Simulation summary

monoclinic Sn₃Hg₃Se₂Te₄ (Cm) was studied in r2SCAN+rVV10, where its density equals 8.027 g/cm³, its mean distance to the nearest neighbour equals 2.935 Å, its lattice constant a equals 22.41 Å, its lattice constant b equals 4.295 Å, its lattice constant c equals 7.402 Å and its β of the conventional cell equals 109.2 °.